Calculated properties

palladium monoselenide in P4$_2$/m, no. 84
functional: r2SCAN
formation energy from the elements: -0.4 eV/atom

tribarium silicate in I4/mcm, no. 140
functional: r2SCAN
formation energy from the elements: -3.2 eV/atom

lithium aluminum diselenide in Pna2$_1$, no. 33
functional: r2SCAN
formation energy from the elements: -1.3 eV/atom

LiPd in P-6m2, no. 187
functional: r2SCAN
formation energy from the elements: -0.4 eV/atom

MnPdCr$_4$S$_8$ in F-43m, no. 216
functional: r2SCAN
formation energy from the elements: -0.9 eV/atom

Mn$_5$V$_4$O$_{12}$ in C2/c, no. 15
functional: r2SCAN+U
formation energy from the elements: -2.3 eV/atom

CaGeTe$_2$ in R-3m, no. 166
functional: HSE06
formation energy from the elements: -0.9 eV/atom

Ba5Nb3O13 in P63/m
functional: r2SCAN
formation energy from the elements: -3.0 eV/atom